Calculated properties

DFT (r2SCAN) predicts that monoclinic Li$_{3}$MnPu$_{2}$S$_{6}$ (lithium manganese plutonium sulfide) [C2/m] has a magnetic moment at the Mn site of -4.39 μ_B and a magnetic moment at the Pu site of 4.33 μ_B.

DFT (r2SCAN) gives orthorhombic intermetallic CoNiGa$_{2}$ [Cmcm] a magnetic moment at the Co site of 1.12 μ_B and a magnetic moment at the Ni site of 0.29 μ_B.

r²SCAN+U predicts that Rb2WClF6 [P1] has a magnetic moment at the W site of 0.44 μ_B.

DFT (r2SCAN) gives tetragonal Li$_{2}$YbTaF$_{8}$ (lithium ytterbium tantalum fluoride) [I-4] a magnetic moment at the Yb site of -0.20 μ_B and a magnetic moment at the Ta site of 0.58 μ_B.

DFT (r2SCAN) gives VMnFe14 [Cmmm] a magnetic moment at the V site of -1.94 μ_B and a magnetic moment at the Mn site of 3.22 μ_B.

r²SCAN+U predicts that tetragonal Cr$_{2}$VO$_{6}$ (chromium vanadium oxide) [P4$_{2}$/mnm] has a magnetic moment at the Cr site of 2.09 μ_B and a magnetic moment at the V site of 0.41 μ_B.

DFT (r2SCAN) gives monoclinic intermetallic CoNiPd$_{3}$ [P2$_{1}$/m] a magnetic moment at the Co site of 2.25 μ_B and a magnetic moment at the Ni site of 0.99 μ_B.

DFT (r2SCAN) predicts that monoclinic Am(BF$_{4}$)$_{2}$ [C2/m] has a magnetic moment at the Am site of 6.46 μ_B.

DFT (r2SCAN) predicts that Mg2InUS6 [R3] has a magnetic moment at the U site of 1.22 μ_B.

DFT (r2SCAN) predicts that trigonal intermetallic Sr$_{6}$NiAg [P-31c] has a magnetic moment at the Ni site of -0.20 μ_B.

DFT (r2SCAN) gives rhombohedral intermetallic ScHf$_{2}$Co$_{9}$ [R-3m] a magnetic moment at the Sc site of -0.33 μ_B and a magnetic moment at the Hf site of -0.33 μ_B.

DFT (r2SCAN) gives orthorhombic intermetallic Fe$_{3}$Ni [Cmmm] a magnetic moment at the Ni site of 0.80 μ_B.

r²SCAN+U gives monoclinic Ca$_{2}$ScCrO$_{6}$ (calcium scandium chromium oxide) [P2$_{1}$/c] a magnetic moment at the Cr site of 0.97 μ_B.

DFT (r2SCAN) predicts that Na3MnPu2S6 [C2/m] has a magnetic moment at the Mn site of 4.41 μ_B and a magnetic moment at the Pu site of 4.43 μ_B.

DFT (r2SCAN) predicts that orthorhombic intermetallic Mg$_{2}$MnNi$_{2}$ [Immm] has a magnetic moment at the Mg site of -0.06 μ_B, a magnetic moment at the Mn site of 3.64 μ_B and a magnetic moment at the Ni site of 0.33 μ_B.

DFT (r2SCAN) gives kappa-Hf$_{9}$Mo$_{4}$Fe a magnetic moment at the Fe site of 0.95 μ_B.

DFT (r2SCAN) gives monoclinic intermetallic Co$_{3}$Ni$_{4}$Pd [C2/m] a magnetic moment at the Pd site of 0.28 μ_B.

DFT (r2SCAN) predicts that Ca8In2Ge [C2/m] has a magnetic moment at the In site of -0.04 μ_B and a magnetic moment at the Ge site of -0.06 μ_B.

DFT (r2SCAN) predicts that VNi9Cu2 [P4/mmm] has a magnetic moment at the V site of -0.22 μ_B and a magnetic moment at the Cu site of 0.05 μ_B.

DFT (r2SCAN) gives rhombohedral Cr$_{2}$PdC (chromium palladium carbide) [R3m] a magnetic moment at the Pd site of -0.05 μ_B.

DFT (r2SCAN) gives orthorhombic intermetallic CoNi$_{5}$Pt$_{6}$ [Cmmm] a magnetic moment at the Co site of 2.29 μ_B.

DFT (r2SCAN) predicts that tetragonal intermetallic CeAl$_{4}$ [I4/mmm] has a magnetic moment at the Ce site of 0.98 μ_B.

DFT (r2SCAN) predicts that Pu2H3Se [P63/mmc] has a magnetic moment at the Pu site of 4.54 μ_B and a magnetic moment at the Se site of -0.07 μ_B.

DFT (r2SCAN) gives orthorhombic intermetallic TiCuAl [Imma] a magnetic moment at the Ti site of 0.97 μ_B and a magnetic moment at the Cu site of 0.05 μ_B.

DFT (r2SCAN) predicts that rhombohedral intermetallic MnIr$_{2}$Al$_{4}$ [R-3m] has a magnetic moment at the Mn site of 3.51 μ_B and a magnetic moment at the Ir site of 0.03 μ_B.

r²SCAN+rVV10 gives tetragonal Ag$_{2}$MnAsSe$_{4}$ [I-4] a magnetic moment at the Mn site of 4.07 μ_B and a magnetic moment at the Se site of -0.08 μ_B.

DFT (r2SCAN) predicts that monoclinic intermetallic VRh$_{2}$Pt$_{6}$ [C2/m] has a magnetic moment at the V site of -0.81 μ_B and a magnetic moment at the Rh site of 0.58 μ_B.

DFT (r2SCAN) gives orthorhombic intermetallic NiIr$_{3}$Ga$_{3}$ [Cmmm] a magnetic moment at the Ni site of 0.61 μ_B.

r²SCAN+U predicts that triclinic Ba$_{4}$UPu$_{3}$O$_{12}$ (barium uranium plutonium oxide) [P-1] has a magnetic moment at the U site of 0.91 μ_B.

r²SCAN+rVV10 predicts that KIn2UCl8 [P2/m, #10] has a magnetic moment at the U site of 1.17 μ_B.

DFT (r2SCAN) predicts that rhombohedral Co$_{2}$PdRhSe$_{6}$ (cobalt palladium rhodium selenide) [R3] has a magnetic moment at the Pd site of 0.04 μ_B.

DFT (r2SCAN) predicts that tetragonal KBaNpO$_{4}$ (potassium barium neptunium oxide) [I4mm] has a magnetic moment at the Np site of 1.72 μ_B.